compound; case; method; remark; result
AlN(10-10) with one OH adsorbed at each top-layer Al site and one H at each top-layer N site; Zr atom (bonded to 4 Cl, and to 2 O of the surface) of intact adsorbed ZrCl4, surface concentration Γ = 1.08 nm⁻²; r2SCAN ΔSCF on r2SCAN+rVV10 geometries; "its lab check passed, but had no case like this; the surface is metastable, as it has a lower form; its calibration, in a metal, may not carry over; less sure for a transition metal in a compound"; core-level Zr 3d5/2 binding energy (from the vacuum level of the adsorbate-free surface, calibrated to one measured line) 187.18 eV
adsorbate-free Ir(111); Zr atom (bonded to 4 N, and to 2 Ir of the surface) of intact adsorbed Zr(NEtMe)4, surface concentration Γ = 0.63 nm⁻²; r2SCAN ΔSCF on r2SCAN+rVV10 geometries; "its lab check passed, but had no case like this; its calibration, in a metal, may not carry over; less sure for a transition metal in a compound"; core-level Zr 3d5/2 binding energy (from the Fermi level, calibrated to one measured line) 180.15 eV
hydroxylated monoclinic ZrO2(001), with 7.5 bridging OH per nm²; "surface Zr atom (bonded to 6 O, and to N of the adsorbate; 1.0 Å below the adsorbate-free surface's top heavy atom) beside the adsorbed product of the step O-H* + Hf(NMe2)4 → O-Hf(NMe2)3* + HNMe2, coverage 0.93 per nm²"; HSE06 ΔSCF on r2SCAN+rVV10 geometries; "its lab check passed, but had no case like this; its calibration, in a metal, may not carry over; the product may have lower forms; less sure for a transition metal in a compound"; core-level Zr 3d5/2 binding energy (from the vacuum level of the adsorbate-free surface, calibrated to one measured line) 186.54 eV
amorphous Al2O3 surface with OH at an areal density of 7.2 nm⁻²; Zr atom (bonded to 4 N, and to O of the surface) of intact adsorbed Zr(NMe2)4, surface concentration Γ = 0.45 nm⁻²; r2SCAN ΔSCF on r2SCAN+rVV10 geometries; "its lab check passed, but had no case like this; one small patch, and a learned potential made the glass; the surface is metastable, as it has a lower form; its calibration, in a metal, may not carry over; at best metastable, as a reacted form is lower; less sure for a transition metal in a compound"; core-level Zr 3d5/2 binding energy (from the vacuum level of the adsorbate-free surface, calibrated to one measured line) 185.85 eV
HfO2(001) (monoclinic, hydroxylated, bridging OH at 7.6 nm⁻²); "Zr atom (in C9H17N2Zr; bonded to H, 2 N and 6 C, and to 3 O of the surface) of the adsorbed product of the step O-H* + ZrCp(NMe2)3 → O-Zr(C5H5)(NMe2)2* + HNMe2, surface concentration Γ = 0.95 nm⁻²"; PBEsol ΔSCF on r2SCAN+rVV10 geometries; "its lab check passed, but had no case like this; its calibration, in a metal, may not carry over; the product may have lower forms; less sure for a transition metal in a compound"; core-level Zr 3d5/2 binding energy (from the vacuum level of the adsorbate-free surface, calibrated to one measured line) 186.15 eV
hydroxylated bixbyite In2O3(111), with 3.4 bridging OH per nm²; "Zr atom (in C9H17N2Zr; bonded to 2 N and 5 C, and to O of the surface) of the adsorbed product of the step O-H* + ZrCp(NMe2)3 → O-Zr(C5H5)(NMe2)2* + HNMe2, coverage 0.56 per nm²"; HSE06 ΔSCF on r2SCAN+rVV10 geometries; "its lab check passed, but had no case like this; its calibration, in a metal, may not carry over; the product may have lower forms; less sure for a transition metal in a compound"; core-level Zr 3d5/2 binding energy (from the vacuum level of the adsorbate-free surface, calibrated to one measured line) 185.39 eV